Computed values

When BePb3S2Te2 in R3m is calculated with DFT (PBEsol), the V/N is 32.1 Å³/atom. When Pt2Ni3 in R-3m is calculated with EAM (force field), the V/N is 12.3 Å³/atom. We ran MS-PBEl on Ba2CuZn in R3m (at 1.5 GPa) and found that its V/N is 35.2 Å³/atom. We ran HSE06 hybrid DFT on Ag2Ga2S3Te in C2 ((010)-plane biaxial strain: +1.5%) and found that its V/N is 24.1 Å³/atom.